Calculated properties

- CsSrBr3 (cesium strontium bromide) in Pnma: r2SCAN+rVV10 net spin moment 0.0 Bohr magnetons per atom
- Ca2Tl8N in P-3m1: r2SCAN+rVV10 max. eigenvalue of the ω_p tensor 5.38 eV, plasma frequency spread Δω_p (max − min) 4.01 eV
- Tl4Ca2O3 in P-3m1: r2SCAN meta-GGA ρ 8.29 g/cm^3, ΔE vs. competing phases 36 meV/atom, E_coh per atom 3.96 eV atom⁻¹, DOS at E_F 0.22 per eV per atom
- Rb2ZnGeO4 in Pc: r2SCAN meta-GGA E_form -1.8 eV atom⁻¹